Simulation summary

HSE06 run on H_i near SiO2/4H-SiC on the polar (0001) and (0001̄) faces (model 3), Si-face (0001) 4H-SiC/a-SiO2 interface 1, 5.0 Å on the SiO2 side, bonded to 1 O in the +1 state and to 1 Si in the -1 state (remark: one site in one model; shallow levels aren't counted) finished: thermodynamically stable charge state with E_F at the 4H-SiC valence band maximum = 1 e, most stable charge state when E_F lies at the CBM of 4H-SiC = -1 e